a-InGaZnO4 (cooling rate 270 K/ps), O atom (bonded to 3 In; to 4 In without the defect; 3.50 Å from the defect) at interstitial H (charge -1; as H on metal; nearest metals Zn at 1.7 Å, In at 1.8 Å, Ga at 2.5 Å, Zn at 3.3 Å and Zn at 3.3 Å) by r2SCAN meta-GGA (remark: not checked against measurements; a learned potential made the glass; usually not the lowest form at this charge; without the cell's charged background, about 0.2 eV higher per unit of positive charge; with the core hole its sign may differ) => initial-state O 1s core-level binding energy shift relative to the O average in the defect-free film -0.20 eV, initial-state O 1s core-level shift (CLS) from the same atom's binding energy in the pristine structure -0.03 eV